First-principles data

Crystal, Case, Method, Remark, ¹¹⁵In quadrupole coupling C_Q (eQV_zz/h) [MHz]
"a-InGaZnO₄ (low density, 5.53 g/cc)", "In atom (bonded to 6 O; 2.71 Å from the defect) at interstitial H (charge -1; as a hydroxyl; nearest metals Ga at 2.2 Å, Zn at 2.4 Å, In at 2.7 Å, Ga at 2.8 Å and Zn at 2.9 Å)", LAK on r²SCAN geometries, "such values missed their lab check, which had only other elements; a learned potential made the glass; metals trap two of the electrons, and in HSE06 such forms are almost never as stable as charge +1; includes a lasting rearrangement of the glass", -202